formula, space group, theory, unit cell dimension a [Å], lattice parameter c [Å], ρ_calc [g/cm3], average nearest-neighbor distance ⟨d_NN⟩ [Å], experimental value
lead titanium oxide, R3m, PBE, 5.640, 7.041, 7.783, 1.997, PbTiO3 (P4mm): density = 7.9 g/cm³ (single crystal)